{"compound": "Gd2Mo3O12", "space_group": "Pba2", "method": "r²SCAN", "ω_max [1/cm]": 999, "highest LO phonon frequency at Γ [1/cm]": 997, "average phonon frequency ⟨ω⟩ [1/cm]": 368, "TD derived from the average phonon frequency [K]": 705, "widest gap in the phonon density of states [1/cm]": 335, "zero-point energy (ZPE) [meV per atom]": 68.4}
{"compound": "CaLa2Se4", "space_group": "P2/m", "system": "at 600 K", "method": "r2SCAN+rVV10", "κ_lat [W/m-K]": 1.5, "lattice contribution to thermal conductivity in the isotopically pure limit [W/m-K]": 1.5, "lattice thermal conductivity at a grain size of 100 nm [W/m-K]": 1.2, "phonon thermal diffusivity [mm²/s]": 1.1, "CV/V [MJ/(m³ K)]": 1.31, "heat-capacity-weighted relative anharmonic linewidth (% of phonon frequency)": 3.5}